Relaxed structures from a DFT study of interstitial Li at the perfect screw dislocation in GaP (F-43m)

They can include metastable forms and reference structures, such as a clean host or a free molecule. Learned potentials proposed many of the starting structures, and made any amorphous part.

The defect in the dipole's cell (Ga288LiP288, charge +1), relaxed in r2SCAN:
577
Lattice="20.4179 -18.8984 1.9269 19.8643 18.8984 -1.9277 0 0 15.4207" pbc="T T T"
Ga 28.945 9.84 -0.939
P 13.31 8.983 -0.714
P 26.704 9.102 -0.727
Ga 13.305 6.624 -0.644
Ga 15.533 9.786 -0.571
Ga 24.45 13.036 -0.573
P 17.794 5.89 -0.481
P 24.477 5.947 -0.541
Ga 20.013 6.7 -0.466
P 20.006 9.059 -0.507
Ga 22.23 9.868 -0.545
P 15.533 12.148 -0.538
P 22.223 12.229 -0.487
Ga 17.753 12.957 -0.453
Ga 17.821 3.532 -0.34
P 17.732 15.317 -0.311
Ga 19.945 16.137 -0.284
Ga 39.161 0.388 0.023
P 19.874 18.492 -0.029
Ga 5.566 0.459 0.097
P 24.703 -3.514 0.383
Ga 13.576 -2.842 0.368
Ga 28.899 0.494 0.375
P 5.476 2.806 0.371
Ga 34.598 3.477 0.406
Ga 26.925 -2.703 0.471
P 32.369 2.64 0.561
Ga 7.701 3.554 0.61
Ga 11.35 -6.052 0.741
P 11.394 -3.734 0.662
P 7.701 5.925 0.713
P 29.223 -6.679 0.817
Ga 30.081 6.687 0.862
P 30.083 9.048 0.94
Ga 9.932 6.668 1.031
P 9.938 9.036 0.953
P 9.089 -6.7 1.071
Ga 31.442 -5.911 1.156
P 31.422 -3.511 1.248
Ga 27.808 3.663 1.248
P 27.829 5.992 1.162
Ga 12.178 9.78 1.167
Ga 25.587 9.888 1.24
P 12.237 2.679 1.296
P 14.438 5.857 1.327
P 25.59 12.252 1.309
Ga 16.662 6.658 1.424
Ga 23.358 6.732 1.396
P 16.656 9.019 1.374
P 23.358 9.092 1.366
Ga 18.879 9.826 1.422
Ga 14.406 12.931 1.375
P 4.555 -3.499 1.52
Ga 33.67 -2.81 1.523
Ga 6.767 -2.662 1.452
P 10.303 -0.553 1.503
P 25.614 2.797 1.52
Ga 14.451 3.495 1.471
P 21.138 5.921 1.47
P 18.87 12.186 1.47
Ga 21.091 12.996 1.465
P 18.945 2.742 1.623
Ga 21.156 3.562 1.608
P 21.059 15.353 1.617
P 33.532 -0.457 1.832
Ga 12.441 0.354 1.846
Ga 25.582 0.431 1.822
P 23.407 -0.382 1.911
Ga 2.201 0.422 1.926
Ga 19.021 0.39 1.902
Ga 35.782 0.362 1.929
P 16.82 -0.434 1.951
P 6.687 -0.324 2.005
P 19.228 -16.155 2.2
Ga 21.444 -15.336 2.217
P 21.333 -3.548 2.205
Ga 16.884 -2.791 2.191
Ga 23.544 -2.73 2.246
P 14.672 -3.605 2.315
P 35.732 2.708 2.288
Ga 4.363 3.585 2.31
P 21.417 -12.977 2.35
Ga 16.942 -12.247 2.392
Ga 23.64 -12.174 2.424
P 16.932 -9.885 2.444
Ga 19.158 -9.078 2.397
P 19.146 -6.716 2.35
Ga 14.683 -5.964 2.443
Ga 21.367 -5.908 2.357
P 14.712 -13.055 2.486
P 23.636 -9.81 2.454
P 25.865 -6.641 2.514
P 28.127 -3.485 2.53
Ga 10.197 -2.8 2.499
Ga 25.862 -9.006 2.584
P 8.825 2.885 2.624
Ga 31.228 3.505 2.623
Ga 12.459 -9.108 2.65
P 12.461 -6.753 2.666
Ga 28.104 -5.867 2.689
P 31.223 5.871 2.72
Ga 8.745 0.564 2.897
Ga 28.95 9.856 2.917
Ga 28.864 0.584 2.967
P 11.079 5.87 3.024
P 32.601 -6.759 3.078
Ga 7.964 -5.861 3.059
P 28.967 2.901 3.129
Ga 11.077 3.497 3.122
Ga 26.706 6.74 3.14
P 13.298 9.017 3.145
P 26.712 9.098 3.137
P 7.988 -3.485 3.22
Ga 30.339 -2.816 3.247
Ga 13.306 6.649 3.214
P 24.482 5.952 3.315
P 20.004 9.052 3.347
Ga 15.529 9.798 3.284
Ga 22.228 9.861 3.31
P 15.522 12.161 3.317
Ga 24.448 13.027 3.276
P 34.814 -3.606 3.431
Ga 24.491 3.596 3.44
P 17.787 5.878 3.374
Ga 20.008 6.692 3.389
P 22.223 12.22 3.366
Ga 17.745 12.965 3.404
Ga 3.409 -2.724 3.505
P 15.588 2.702 3.457
Ga 17.808 3.518 3.517
P 17.717 15.326 3.547
Ga 37.029 -2.792 3.555
P 22.283 2.779 3.552
Ga 19.932 16.144 3.576
P 26.806 -0.333 3.748
P 3.267 -0.378 3.835
P 20.147 -0.406 3.847
P 36.968 -0.434 3.796
Ga 15.629 0.357 3.82
Ga 22.334 0.425 3.818
Ga 39.174 0.389 3.846
P 19.848 18.498 3.839
P 13.383 -0.459 3.92
Ga 5.448 0.427 3.919
Ga 32.598 0.363 3.901
P 22.566 -16.123 4.121
P 18.008 -3.581 4.131
Ga 20.217 -2.761 4.105
Ga 18.094 -15.378 4.157
P 24.692 -3.502 4.232
Ga 13.525 -2.809 4.223
P 5.487 2.797 4.228
P 18.068 -13.017 4.299
Ga 20.293 -12.206 4.286
P 20.283 -9.844 4.327
P 22.499 -6.674 4.308
Ga 18.03 -5.94 4.272
Ga 26.905 -2.678 4.304
P 30.465 -0.563 4.254
Ga 34.604 3.5 4.277
P 24.76 -12.954 4.358
Ga 15.816 -9.107 4.388
Ga 22.508 -9.039 4.365
P 15.811 -6.748 4.356
Ga 24.724 -5.869 4.398
P 32.384 2.684 4.448
Ga 13.595 -12.264 4.458
Ga 26.984 -12.17 4.53
P 13.592 -9.909 4.529
P 26.984 -9.81 4.535
P 11.279 -3.509 4.497
Ga 7.69 3.671 4.506
Ga 11.3 -5.903 4.59
P 7.684 6.002 4.582
P 29.229 -6.702 4.675
Ga 30.076 6.678 4.712
Ga 29.22 -9.065 4.755
P 9.941 9.047 4.81
P 30.081 9.041 4.789
P 9.081 -6.675 4.932
Ga 9.937 6.682 4.885
Ga 31.491 -6.061 5.003
P 27.841 5.939 5.033
P 31.537 -3.74 5.083
Ga 27.827 3.579 5.138
Ga 12.178 9.786 5.056
Ga 25.578 9.888 5.092
P 12.225 2.631 5.18
P 14.431 5.84 5.179
P 16.654 9.016 5.224
P 23.354 9.087 5.222
P 25.576 12.245 5.167
Ga 14.406 12.927 5.246
Ga 6.787 -2.699 5.28
Ga 14.444 3.47 5.334
P 21.135 5.921 5.324
Ga 16.657 6.651 5.278
Ga 23.355 6.728 5.25
Ga 18.879 9.825 5.274
P 18.873 12.187 5.319
Ga 21.097 12.999 5.316
P 4.562 -3.514 5.368
Ga 33.721 -2.845 5.378
P 25.611 2.811 5.376
Ga 8.716 0.521 5.514
P 18.945 2.742 5.474
Ga 21.156 3.563 5.458
P 21.07 15.36 5.464
Ga 25.679 0.467 5.649
P 33.788 -0.486 5.701
P 16.82 -0.441 5.747
Ga 19.015 0.387 5.725
P 6.579 -0.374 5.793
P 23.476 -0.368 5.764
Ga 2.193 0.421 5.812
Ga 35.941 0.366 5.787
Ga 12.351 0.318 5.915
P 19.227 -16.157 6.05
Ga 16.877 -2.794 6.031
Ga 21.443 -15.342 6.066
P 14.667 -3.612 6.139
P 21.344 -3.54 6.067
Ga 23.556 -2.718 6.106
P 35.76 2.706 6.138
P 21.418 -12.982 6.204
P 19.151 -6.71 6.211
Ga 21.373 -5.902 6.215
Ga 4.36 3.584 6.15
Ga 16.946 -12.237 6.251
Ga 23.641 -12.177 6.28
P 16.936 -9.877 6.304
P 23.632 -9.816 6.308
Ga 19.161 -9.072 6.256
Ga 14.681 -5.97 6.283
P 14.719 -13.038 6.353
Ga 25.86 -9.028 6.434
P 25.852 -6.664 6.362
P 28.086 -3.52 6.355
P 8.821 2.76 6.413
Ga 12.455 -9.111 6.472
P 12.453 -6.753 6.462
Ga 28.083 -5.888 6.532
P 30.45 -0.586 6.538
Ga 31.194 3.511 6.499
Ga 10.196 -2.895 6.567
P 31.208 5.875 6.58
Ga 28.945 9.84 6.77
Ga 7.944 -5.874 6.926
Ga 30.335 -2.913 6.889
P 10.29 -0.57 6.909
P 11.065 5.865 6.874
P 32.596 -6.753 6.993
P 28.964 2.787 7.039
Ga 11.039 3.498 6.951
Ga 26.698 6.75 6.974
P 13.31 8.983 6.997
P 26.705 9.1 6.983
P 7.948 -3.512 7.106
Ga 13.305 6.624 7.066
Ga 15.533 9.786 7.139
Ga 24.45 13.035 7.136
P 17.794 5.89 7.229
P 24.48 5.949 7.169
Ga 20.014 6.699 7.244
P 20.007 9.059 7.203
Ga 22.231 9.867 7.164
P 15.533 12.148 7.173
P 22.224 12.228 7.223
P 34.809 -3.611 7.318
P 15.613 2.709 7.317
Ga 24.488 3.593 7.305
Ga 17.753 12.957 7.257
Ga 37.022 -2.794 7.427
Ga 3.422 -2.715 7.353
P 22.278 2.778 7.405
Ga 17.821 3.532 7.37
P 17.732 15.316 7.399
Ga 19.945 16.137 7.426
Ga 32.51 0.323 7.542
P 3.348 -0.366 7.694
P 20.124 -0.401 7.694
P 26.704 -0.379 7.66
P 36.964 -0.44 7.712
Ga 15.789 0.367 7.669
Ga 22.329 0.423 7.651
Ga 39.161 0.388 7.734
P 19.874 18.492 7.682
P 13.64 -0.486 7.756
Ga 5.566 0.459 7.808
Ga 28.831 0.535 7.825
P 22.56 -16.121 7.98
Ga 18.108 -15.368 8.013
P 17.993 -3.574 7.984
Ga 20.206 -2.757 7.956
Ga 20.298 -12.205 8.139
Ga 18.022 -5.935 8.127
P 24.699 -3.517 8.09
Ga 13.576 -2.842 8.079
P 5.476 2.806 8.081
Ga 34.595 3.474 8.116
P 18.076 -13.012 8.153
P 24.762 -12.953 8.216
P 20.286 -9.845 8.182
Ga 15.807 -9.101 8.245
Ga 22.51 -9.041 8.221
P 15.798 -6.739 8.212
P 22.5 -6.679 8.165
Ga 26.922 -2.711 8.179
Ga 13.583 -12.249 8.316
Ga 24.725 -5.879 8.252
P 32.368 2.633 8.271
Ga 7.701 3.554 8.32
Ga 26.982 -12.15 8.414
P 13.574 -9.882 8.384
P 26.985 -9.793 8.403
P 11.395 -3.734 8.372
P 7.701 5.925 8.424
P 29.222 -6.679 8.527
Ga 11.35 -6.052 8.451
Ga 29.227 -9.052 8.614
Ga 30.081 6.691 8.572
Ga 9.932 6.668 8.741
P 9.938 9.036 8.663
P 30.084 9.051 8.65
P 9.089 -6.699 8.781
Ga 31.442 -5.915 8.865
P 27.829 6.004 8.878
Ga 12.178 9.779 8.878
Ga 25.587 9.889 8.948
P 31.423 -3.516 8.954
P 12.237 2.679 9.006
Ga 27.825 3.676 8.96
P 14.438 5.857 9.037
P 25.59 12.254 9.019
Ga 16.662 6.658 9.134
Ga 23.358 6.733 9.104
P 16.656 9.019 9.084
P 23.358 9.093 9.077
Ga 18.879 9.826 9.131
Ga 14.406 12.93 9.086
P 4.555 -3.499 9.229
Ga 33.67 -2.811 9.235
Ga 6.768 -2.662 9.162
P 10.303 -0.552 9.213
P 25.624 2.811 9.231
Ga 14.451 3.495 9.181
P 21.138 5.922 9.18
P 18.87 12.186 9.18
Ga 21.091 12.996 9.174
P 18.946 2.743 9.333
Ga 21.157 3.563 9.315
P 21.06 15.353 9.327
P 33.529 -0.459 9.539
Ga 25.589 0.453 9.535
P 23.418 -0.378 9.628
Ga 2.201 0.422 9.637
Ga 12.44 0.354 9.556
Ga 19.023 0.39 9.609
Ga 35.779 0.36 9.638
P 16.821 -0.434 9.661
P 6.687 -0.324 9.715
P 19.228 -16.156 9.91
Ga 21.443 -15.337 9.927
P 21.336 -3.546 9.916
Ga 16.885 -2.79 9.901
P 14.673 -3.604 10.026
Ga 23.548 -2.729 9.956
P 35.733 2.707 9.998
Ga 4.363 3.585 10.021
P 21.417 -12.977 10.061
Ga 16.941 -12.248 10.102
Ga 23.64 -12.174 10.135
Ga 19.158 -9.077 10.108
P 19.147 -6.715 10.061
Ga 21.368 -5.907 10.067
P 14.711 -13.057 10.195
P 16.932 -9.885 10.154
P 23.636 -9.81 10.164
P 25.863 -6.643 10.224
Ga 14.684 -5.963 10.153
P 28.12 -3.489 10.24
Ga 10.197 -2.8 10.209
Ga 25.861 -9.007 10.295
P 8.825 2.885 10.334
Ga 31.222 3.498 10.331
Ga 12.46 -9.106 10.36
P 12.462 -6.752 10.377
Ga 28.102 -5.872 10.399
Ga 28.925 0.534 10.417
P 31.222 5.866 10.428
Ga 8.745 0.564 10.607
Ga 28.951 9.859 10.627
P 11.079 5.87 10.734
P 32.601 -6.76 10.789
Ga 7.964 -5.86 10.769
P 28.964 2.861 10.842
Ga 11.077 3.497 10.832
Ga 26.701 6.751 10.845
P 26.711 9.107 10.849
P 7.988 -3.485 10.93
Ga 30.332 -2.831 10.947
Ga 13.306 6.649 10.924
P 13.298 9.017 10.856
P 24.481 5.956 11.027
Ga 15.529 9.798 10.994
Ga 22.228 9.861 11.019
P 15.522 12.161 11.028
Ga 24.448 13.028 10.986
P 34.814 -3.606 11.142
Ga 24.491 3.6 11.145
P 17.787 5.879 11.084
Ga 20.008 6.692 11.098
P 20.004 9.053 11.057
P 22.223 12.221 11.076
Ga 17.746 12.965 11.114
Ga 3.409 -2.724 11.215
P 15.587 2.703 11.167
Ga 17.807 3.518 11.226
Ga 37.029 -2.792 11.266
P 22.283 2.781 11.263
P 17.718 15.326 11.257
Ga 19.933 16.143 11.286
P 3.267 -0.378 11.545
P 36.966 -0.434 11.507
P 26.84 -0.328 11.463
Ga 15.628 0.357 11.529
Ga 22.329 0.428 11.522
P 19.848 18.498 11.549
P 13.383 -0.459 11.63
P 20.145 -0.406 11.558
Ga 5.448 0.427 11.629
Ga 32.601 0.366 11.611
Ga 39.173 0.388 11.557
P 22.566 -16.123 11.832
P 18.008 -3.581 11.841
Ga 20.218 -2.762 11.815
Ga 18.094 -15.378 11.867
P 24.693 -3.502 11.944
Ga 13.525 -2.808 11.933
P 30.461 -0.565 11.933
P 5.487 2.797 11.938
P 18.068 -13.017 12.009
Ga 20.293 -12.207 11.996
P 20.283 -9.844 12.037
P 22.499 -6.674 12.019
Ga 18.031 -5.94 11.983
Ga 26.907 -2.682 12.02
Ga 34.608 3.501 11.987
P 24.76 -12.954 12.068
Ga 15.816 -9.108 12.098
Ga 22.509 -9.039 12.076
P 15.811 -6.749 12.066
Ga 24.725 -5.87 12.108
Ga 13.595 -12.267 12.167
Ga 26.985 -12.17 12.24
P 13.592 -9.911 12.238
P 26.984 -9.811 12.245
P 11.279 -3.508 12.208
P 32.386 2.685 12.155
Ga 7.691 3.671 12.216
Ga 11.301 -5.902 12.3
P 7.684 6.002 12.292
P 29.229 -6.703 12.385
Ga 30.087 6.682 12.418
Ga 29.22 -9.066 12.466
P 9.941 9.047 12.521
P 30.082 9.043 12.498
P 9.081 -6.673 12.643
Ga 9.937 6.682 12.595
Ga 31.49 -6.06 12.713
P 27.843 5.961 12.741
P 31.535 -3.737 12.792
Ga 27.82 3.62 12.843
Ga 12.178 9.787 12.766
Ga 25.576 9.892 12.804
P 12.224 2.631 12.891
P 14.431 5.84 12.889
P 16.654 9.015 12.934
P 23.353 9.088 12.933
P 25.575 12.248 12.878
Ga 6.787 -2.699 12.99
Ga 14.444 3.47 13.044
P 21.134 5.922 13.035
Ga 16.656 6.651 12.988
Ga 23.352 6.73 12.961
Ga 18.879 9.825 12.984
P 18.873 12.187 13.03
Ga 14.406 12.927 12.956
Ga 21.097 12.999 13.026
P 4.562 -3.513 13.078
Ga 33.72 -2.844 13.088
Li 28.505 0.805 13.102
P 25.609 2.812 13.087
Ga 8.717 0.521 13.224
P 18.944 2.743 13.184
Ga 21.153 3.565 13.168
P 21.07 15.36 13.174
P 33.784 -0.485 13.413
Ga 19.01 0.388 13.434
Ga 25.636 0.458 13.365
P 6.579 -0.373 13.503
P 16.817 -0.441 13.456
P 23.455 -0.378 13.476
Ga 2.193 0.421 13.522
Ga 35.94 0.366 13.498
Ga 12.351 0.318 13.625
Ga 16.876 -2.795 13.741
P 19.227 -16.157 13.76
Ga 21.443 -15.342 13.777
P 14.666 -3.612 13.849
P 21.342 -3.542 13.779
Ga 23.556 -2.73 13.82
P 35.761 2.707 13.849
P 21.418 -12.982 13.914
P 19.151 -6.711 13.921
Ga 21.373 -5.904 13.926
Ga 4.36 3.585 13.861
Ga 16.947 -12.238 13.961
Ga 23.641 -12.177 13.99
P 16.936 -9.877 14.015
P 23.632 -9.816 14.018
Ga 19.161 -9.072 13.966
Ga 14.682 -5.97 13.993
P 14.72 -13.039 14.062
Ga 25.86 -9.029 14.145
P 25.853 -6.664 14.073
P 28.085 -3.522 14.068
P 8.821 2.761 14.124
Ga 12.457 -9.11 14.181
P 12.453 -6.752 14.172
Ga 28.084 -5.891 14.244
Ga 31.198 3.51 14.203
Ga 10.196 -2.894 14.277
P 30.448 -0.58 14.278
P 31.209 5.874 14.29
Ga 7.944 -5.873 14.637
Ga 30.333 -2.916 14.599
P 10.29 -0.57 14.62
P 11.065 5.865 14.585
P 32.595 -6.75 14.703
P 28.971 2.754 14.746
Ga 11.039 3.498 14.661
Ga 26.693 6.754 14.691
P 7.948 -3.512 14.817
P 34.809 -3.611 15.028
P 15.613 2.709 15.028
Ga 24.483 3.591 15.02
Ga 37.022 -2.794 15.137
Ga 3.422 -2.715 15.064
P 22.273 2.778 15.115
Ga 32.52 0.335 15.26
P 3.348 -0.366 15.404
P 20.115 -0.403 15.403
P 26.739 -0.362 15.368
P 36.963 -0.44 15.422
Ga 15.789 0.367 15.38
Ga 22.316 0.424 15.367
P 13.639 -0.486 15.466
P 22.56 -16.121 15.69
Ga 18.109 -15.368 15.723
P 17.991 -3.575 15.694
Ga 20.203 -2.758 15.668
Ga 20.299 -12.204 15.85
Ga 18.021 -5.936 15.837
P 18.076 -13.011 15.864
P 24.762 -12.952 15.926
P 20.287 -9.844 15.892
Ga 22.511 -9.04 15.932
P 15.798 -6.74 15.922
P 22.502 -6.678 15.876
Ga 13.584 -12.249 16.026
Ga 15.807 -9.102 15.955
Ga 24.727 -5.878 15.964
Ga 26.982 -12.15 16.125
P 13.573 -9.883 16.094
P 26.985 -9.793 16.114
Ga 29.227 -9.052 16.325
